Simulation summary

| crystal | case | theory | remark | outward E_kin of HfCl₂O after escape (estimate for 11.56 eV recoil) [eV] |
|---|---|---|---|---|
| rearranged form of bare monoclinic HfO2(001), then modified (O replaced by 2 Cl: 2.8 per nm²) | recoil ejection of HfCl2 from the surface, kick along the outward normal to the group HfCl2 as a whole with ligands that it shared with its neighbours, which has 3 Hf-O and 2 Cl-Hf bonds to the surface and whose Hf lies 2.27 Å below the highest atom, 1.06 nm² cell at 0 K | r²SCAN molecular dynamics | not checked against measurements; may be off, as the trajectory didn't conserve energy well | 0.33 |